According to PBEsol, tetragonal Y<sub>2</sub>LaInO (space group P4/mmm, no. 123) (remark: doubtful) has a ρ<sub>ph</sub>(300 K) along c of 28.45 micro-ohm cm.